Computed values

r²SCAN, from the Fermi surface gives Ti2As3Se (No. 99) an average unscreened plasma frequency of 3.87 eV.